Computed values

| Formula | Space group | Case | Theory | Remark | Result |
|---|---|---|---|---|---|
| CHCHCHCHCHCHCCH + O → CHCHCHCHCHCHCC + OH reaction with all species adsorbed on Cu(111) | - | - | harmonic transition-state theory on r²SCAN+rVV10//rev-vdW-DF2 | the same calculation in rev-vdW-DF2 missed its lab check on barriers; close to its periodic image, so may depend on the cell's size | log10 of the forward rate constant in s⁻¹ (200 °C, per site at unit coverages) 5.5; log10 of the forward rate constant in s⁻¹ (300 °C, per site at unit coverages) 6.9; log10 of the forward rate constant in s⁻¹ (400 °C, per site at unit coverages) 7.9; log10 of the backward rate constant in s⁻¹ (300 °C, per site at unit coverages) 3.3 |
| bare molybdenum(110) | - | reaction MoOCl4 → MoOCl3* + Cl* at a full inhibitor layer of aniline (bound by aniline → C6H6N* + ½ H2; 2.6 per nm²), 1.54 nm² periodic slab model | r²SCAN+rVV10 | the inhibitors move aside, over an unknown barrier | reacting Mo-Cl distance at the transition state (shorter of two) 2.53 Å; reacting Mo-Cl distance at the transition state (longer of two) 2.78 Å; reacting Mo-Mo distance at the transition state 2.91 Å |
| fluorinated α-Al2O3(1-102), with 8.2 terminal F and 8.2 bridging F per nm² | - | etch step *AlF3 + HF(g) → *AlF3-F + H (on 1 O) (HF splitting its H-F bond), lateral cell size: 1.22 nm² | rev-vdW-DF2//r²SCAN+rVV10 | not checked against measurements; a higher saddle may lie on the way; a lower path may exist; a surface atom is also pulled from its site; the saddle covers only a later part of the step; the surface is metastable, as it has a lower form | activation barrier (from the adsorbed state) 2.57 eV; transition-state energy (relative to the separated reactants) 1.25 eV |
| unimolecular decomposition of YI2(OH)(g) to YI(OH)(g) and I(g) | - | - | B2GP-PLYP-D3(BJ)//ωB97X-D3(BJ) | not checked against measurements | bond dissociation energy at 0 K 3.91 eV |
| isolated tin adatom on an unsupported 2H-WSe2 monolayer | - | - | HSE06 hybrid DFT | - | most stable charge with Fermi level in mid gap 0.00 e; highest stable charge 1 e; lowest stable charge 0.00 e |
| reaction CH3N* → CH3* + N* on Si-terminated ZrSi2(021) (axes c < a < b) | - | - | rev-vdW-DF2 | - | C-N distance in the transition state (breaking bond) 2.08 Å; magnitude of the transition state's imaginary frequency (rigid slab) 590 cm-1; net Bader charge on the adsorbate in the transition state -1.57 e; zero-point correction to the forward barrier -0.11 eV |
| amorphous SiO2 with 4.1×10¹⁴ OH/cm² | - | reaction O-H* + ZnEt2 → O-ZnEt* + C2H6 (ZnEt2 = diethylzinc) at a full inhibitor layer of (dimethylamino)trimethylsilane (bound by SiMe3(NMe2) + H* → SiC3H9* + C2H7N; 2.8 per nm²), less one molecule per cell,, 1.45 nm² periodic slab, gas held at 10 Pa | transition-state theory on r²SCAN+rVV10 | not checked against measurements; one patch of a glass that a learned potential made; the slab has a lower form; with estimated vibrations | log10 of the rate constant of desorption of the gaseous product in s⁻¹ (250 °C) 11.4; log10 of the reaction probability per collision (250 °C) -6.4 |
| amorphous HfO2 with 6.7×10¹⁴ OH/cm² | - | ZrCl4 adsorbed, 1.19 nm² periodic slab, gas held at 10 Pa | transition-state theory on r²SCAN+rVV10 | not checked against measurements; includes a surface proton's move; one patch of a glass that a learned potential made | log10 of the equilibrium fractional coverage by the intact molecule, ignoring reactions (250 °C) 0.0 |
| B-Ta2O5 | C2/c, no. 15 | vanadium atom occupying a Ta lattice site, atoms exchanged with reservoirs of the pure elements | HSE06 hybrid DFT | a hybrid suits this metal reservoir poorly; not checked against measurements | formation energy with Fermi level at valence band top (charge -3) 12.79 eV |
| amorphous InGaZnO_x (In/Ga/Zn molar ratio 10/1/1) | - | In atom (bonded to 6 O; 3.57 Å from the defect) at an O vacancy (charge 0; the missing O was bonded to 2 In and 1 Ga; nearest metals Ga at 1.8 Å, In at 2.1 Å, In at 2.6 Å, In at 3.1 Å and In at 3.2 Å) | r2SCAN meta-GGA | not checked against measurements; a learned potential made the glass; it may ionize in a larger cell; with the core hole its sign may differ | initial-state In 1s binding-energy shift (relative to its element's mean in the defect-free film) -0.04 eV; initial-state In 1s binding-energy shift (relative to the same atom without the defect) 0.04 eV |
| one oxygen atom incorporated on the tantalum sublattice of Al3Ta at 1.3 Å below the aluminum-terminated (110) face | - | O displaced from the lattice site after relaxation | RPBE on rescaled rev-vdW-DF2 geometries | the same calculation in rev-vdW-DF2 missed its lab check on pure metals; metastable, as the impurity lies lower away from the site | substitution energy (O taken from gaseous H2O minus H2, Ta returned to solid Ta) 0.96 eV; segregation energy (from the like site 4.0 Å deep, negative if this site is favored) -0.18 eV |
| rhombohedral MoS2 | - | Mg atom occupying a Mo lattice site, best-case growth conditions for incorporation, μ_Mg = -3.38 eV and μ_Mo = -2.94 eV with the elemental standard states as zero | r²SCAN+rVV10 with HSE06 band edges | not checked against measurements | formation energy with Fermi level at valence band top (charge +2) 4.74 eV; formation energy with Fermi level at valence band top (charge 0) 3.97 eV |
| bare RuAl (110) substrate | - | surface Ru atom (bonded to 6 Al and 4 Ru, and to 2 C of the adsorbate; 0.2 Å above the adsorbate-free surface's top heavy atom) beside intact adsorbed tricarbonyl(1,3-cyclohexadiene)ruthenium, adsorbate coverage of 1.00 per nm² | RPBE ΔSCF on r²SCAN+rVV10 geometries | its lab check passed, but had no case like this; its calibration, in a metal, may not carry over | core-level Ru 3d5/2 binding energy (from the Fermi level, calibrated to one measured line) 279.27 eV |
| Si | Fd-3m, no. 227 | substitutional Sn on the Si site at the 30° Shockley partial dislocation, Burgers vector 1/6⟨112⟩, line along ⟨110⟩, glide plane (111), core structure: glide set, with its core atoms paired along the line, one defect per 15.4 Å of line | HSE06 on r²SCAN geometries | the same calculation in r2SCAN missed its lab check | binding energy to the dislocation (positive if they attract, Fermi level 0.16 eV above the valence band) 0.33 eV; binding energy to the dislocation (positive if they attract, Fermi level 1.11 eV above the valence band) 0.33 eV |
| NaTl-type LiZn | Fd-3m | - | r²SCAN + SOC | not checked against measurements | Fermi surface area summed over both spins 36.0 Å⁻²; mean Fermi velocity 11.3 ×10⁵ m/s; density of states at the Fermi level 0.293 states/(eV atom) |
| β-Si3N4(0001) with 6.0 F and 6.0 NH per nm², after adsorbing 0.7 HF per nm² | - | removal of one surface atom as SiF4(g), 1.50 nm² cell | r²SCAN+rVV10 | not checked against measurements; an upper bound | removal energy (at the easiest site found, with any ligands taken from the surface) 5.96 eV |
| the gas-phase dissociative electron attachment e⁻ + GaH3(NH3) → GaH3⁻ + NH3 | - | - | ωB97M-V//ωB97X-D3(BJ) | not checked against measurements | thermochemical threshold energy at 0 K 0.55 eV |
| amorphous In-Ga-Zn oxide (In:Ga:Zn = 2:2:1) | - | O atom (bonded to 1 In and 2 Ga at 1.84 to 2.11 Å), defect-free, quenched sample 4 | LAK on r²SCAN geometries | such values missed their lab check; a learned potential made the glass | quadrupole coupling C_Q of ¹⁷O 6.29 MHz |
| monoclinic ZrO2 | P21/c | C on O's site next to N on O's site, in its lowest form at each charge | HSE06 hybrid DFT | the supercell may bias an open shell's anisotropy; not checked against measurements | change in formation energy at a hydrostatic volume change of -1.5% (charge +2, Fermi level at the valence band top) 34 meV; change in formation energy at a hydrostatic volume change of +1.5% (charge +2, Fermi level at the valence band top) -77 meV; change in formation energy at -2% biaxial strain in the (001) plane (charge +2, Fermi level at the valence band top) 11 meV; change in formation energy at +2% biaxial strain in the (001) plane (charge +2, Fermi level at the valence band top) -118 meV; change in formation energy at -1% strain under uniaxial stress along [100] (charge +2, Fermi level at the valence band top) -8 meV; change in formation energy at +1% strain under uniaxial stress along [100] (charge +2, Fermi level at the valence band top) -6 meV |
| amorphous InGaZnO_x (In/Ga/Zn molar ratio 1/1/2) | - | O atom (bonded to 1 In and 2 Zn; 3.50 Å from the defect) at interstitial H (charge -1; as H on metal; nearest metals Zn at 1.7 Å, In at 2.0 Å, Zn at 2.5 Å, Ga at 3.1 Å and Zn at 3.1 Å) | r2SCAN meta-GGA | not checked against measurements; a learned potential made the glass; usually not the lowest form at this charge; without the cell's charged background, about 0.2 eV higher per unit of positive charge; with the core hole its sign may differ | initial-state O 1s binding-energy shift (relative to its element's mean in the defect-free film) -0.24 eV; initial-state O 1s binding-energy shift (relative to the same atom without the defect) -0.03 eV |
| amorphous InGaZnO_x (In/Ga/Zn molar ratio 1/2/1) | - | H atom (no metal; nearest O at 2.44 and 2.65 Å; H at 0.748 Å) at an O vacancy holding two H (charge +1; as H2; the missing O was bonded to 1 In, 1 Ga and 1 Zn; nearest metals Ga at 2.0 Å, Zn at 2.0 Å, In at 2.9 Å, Ga at 3.1 Å and Ga at 3.2 Å) | r2SCAN meta-GGA | not checked against measurements; a learned potential made the glass; this form is never the stable one in HSE06 | isotropic ¹H hyperfine coupling 42.7 MHz; principal ¹H hyperfine value (smallest in size) 40.1 MHz; principal ¹H hyperfine value (middle in size) 41.8 MHz; principal ¹H hyperfine value (largest in size) 46.3 MHz |
| gas-phase dissociation InMe3(NMe3)⁺ → InMe2(NMe3) + CH3⁺ | - | - | ωB97M-V//ωB97X-D3(BJ) | not checked against measurements | dissociation energy at 0 K 5.23 eV |
| Ru(0001) surface with a 1/4 ML p(2×2) oxygen adlayer in hcp hollow sites | - | N atom (in C2H6N; bonded to 2 C, and to 2 Ru of the surface) of the adsorbed product of the step SiMe3(NMe2) → SiMe3* + NMe2*, adsorbate coverage of 0.99 per nm² | RPBE ΔSCF on r²SCAN+rVV10 geometries | not checked against measurements; the product may have lower forms | core-level N 1s binding-energy shift (relative to N bonded to 2 C and Si in gaseous SiMe3(NMe2), after adding the adsorbate-free surface's work function) -0.20 eV |
| BSG (Si30B8O72, B:Si = 4:15) | - | reaction Si-O + H2O → Si-OH + H-O of one molecule with one Si-O bond, for one representative 1.62 Å Si–O bond, attacked Si coordinated by 4 O, leaving O by 2 Si, Si–O–Si angle 136° | transition-state theory on r²SCAN+rVV10 | not checked against measurements; the glass is a bond-switching model; the highest of 2 saddles; rough, as the saddle's unstable mode wasn't resolved; no tunnelling or back reaction | log10 of the prefactor in s⁻¹ (including the zero-point term, 25 °C) 12.6; log10 of the rate constant in s⁻¹ (once the molecule is beside the bond, 400 °C) 2.5; log10 of the rate per bond in s⁻¹ (in equilibrium with the gas at 1 bar, 400 °C) -5.0; log10 of the prefactor in s⁻¹ (including the zero-point term, 400 °C) 12.4; log10 of the rate constant in s⁻¹ (once the molecule is beside the bond, 900 °C) 6.6; log10 of the rate per bond in s⁻¹ (in equilibrium with the gas at 1 bar, 900 °C) -0.6 |